formula & symmetry & theory & remark & maximum zone-center phonon frequency (no LO-TO splitting) [cm-1] \\
\hline
Y2Al3BN6 & Cm & PET-MAD-S 1.6 (machine-learned potential) & without LO-TO splitting & 1239 \\